Computed values

Crystal; Space group; Functional; D(E) averaged from about 0.2 eV below to about 0.2 eV above E_F [states/eV per atom]; G_Hill [GPa]; Polycrystalline Young's modulus (Hill) [GPa]; Second-order elastic constant C11 [GPa]; Second-order elastic constant C12 [GPa]; Second-order elastic constant C13 [GPa]
trigonal Mo3Ir2NiSi3; P3m1; DFT-PBEsol; 0.575; 31.33; 89.40; 228.5; 194.3; 171.9